Computed values

Tl2WCl6 (I4/mmm, No. 139) was studied in r2SCAN+U+rVV10, where its electron mass m* in the basal (ab) plane equals 1.1 m_e and its electron mass parallel to the c-axis equals 41 m_e. C10H6B2N4F4 (C2/m, No. 12) was studied in r2SCAN+rVV10, where its effective mass mn* for electrons 26° away from the c axis equals 2.1 m_e, its electron effective mass along b equals 6.2 m_e and its electron effective mass at 11° from [101] equals 8.9 m_e. CeRhSe3 (Pnma, No. 62) was studied in r2SCAN, where its electron effective mass along b equals 0.67 m_e, its electron mass parallel to the c-axis equals 0.89 m_e and its electron effective mass along the a axis equals 2.0 m_e. CuHgH2F6 (P21/c, No. 14) was studied in r2SCAN, where its me* (5° from c*) equals 3.9 m_e and its me* at 5° from a equals 37 m_e. Within r2SCAN+U+rVV10, MnSeO4·5H2O (P-1, No. 2) is found to have a conduction-band effective mass at 9° to the b direction of 0.59 m_e, a CB effective mass me* at 6° from the a* direction of 0.62 m_e and a me* (7° from c*) of 0.70 m_e. Within r2SCAN+U, MgV5O12 (P1) is found to have an electron effective mass at 18° from [1−10] of 2.1 m_e, an effective mass mn* for electrons 13° away from the c axis of 3.9 m_e and an electron effective mass at 24° from [110] of 8.7 m_e. Within r2SCAN, CaCd2NpO6 (R3, No. 146) is found to have an electron mass m* in the basal (ab) plane of 5.3 m_e and an electron mass parallel to the c-axis of 42 m_e. Within r2SCAN+rVV10, C16H24Cl4N2Pd (C2) is found to have an electron effective mass along b of 1.1 m_e. KMnS2 (C2/c, No. 15) was studied in r2SCAN, where its effective mass mn* for electrons 9° away from the c axis equals 0.58 m_e, its CB effective mass me* at 9° from the a* direction equals 3.2 m_e and its electron effective mass along b equals 8.9 m_e. C10H10N4O (Cc) was studied in r2SCAN+rVV10, where its electron effective mass at 2° from [101] equals 15 m_e. BaZnAs2O7 (P21/c, No. 14) was studied in r2SCAN, where its me* at 23° from a equals 0.49 m_e and its effective electron mass m*e (⊥ to that direction) equals 0.44 m_e. CaCu2S2 (Pnma, No. 62) was studied in r2SCAN, where its electron effective mass along b equals 0.22 m_e, its electron effective mass along the a axis equals 0.48 m_e and its electron mass parallel to the c-axis equals 0.52 m_e. In3AlF6 (Immm) was studied in r2SCAN, where its electron mass parallel to the c-axis equals 0.51 m_e, its electron effective mass along the a axis equals 0.54 m_e and its electron effective mass along b equals 0.71 m_e. RaSrCuO3 (C2/m, No. 12) was studied in r2SCAN, where its electron effective mass along b equals 0.53 m_e and its CB effective mass me* at 9° from the a* direction equals 13 m_e. Within r2SCAN+rVV10, SrCa2MgBr8 (P2/m) is found to have an effective mass of electrons in the [101] direction of 0.61 m_e and an effective electron mass m*e (⊥ to that direction) of 0.42 m_e. Within r2SCAN+rVV10, Sn2SeS (Pmn21, No. 31) is found to have an electron effective mass along the a axis of 0.18 m_e, an electron mass parallel to the c-axis of 0.21 m_e and an electron effective mass along b of 0.52 m_e.